At the rev-vdW-DF2 level, the band of the O-H stretch of OH bonded to Si (the higher in wavenumber of 2 such; one mode per cell) at the reacting site after the step O-HfCl3* + Me2NNH2 → O-HfCl2(NHNMe2)* + HCl (earlier: HfCl4 binds at O-H and loses Cl as HCl) on α-cristobalite SiO2(101) surface with 4.9 single silanol groups per nm² (computational cell 1.6 nm² in area) (remark: not checked against measurements; the product may have lower forms) shows a surface-normal component of the infrared intensity per cell of 35 km/mol.
According to DFT-PBEsol, the band of the antisymmetric Ga-C stretch of CH3 bonded to Ga (one mode per cell) at the reacting site after the step Ga(CH3)3(g) → Ga(CH3)2* + CH3* (at two bonded surface atoms (bare Si and bare Si)) on (110)-oriented silicon with hydrogen surface termination outside the reaction site (computational cell 1.3 nm² in area) (remark: not checked against measurements; the product may have lower forms) has a surface-normal component of the infrared intensity per cell of 0.1 km/mol.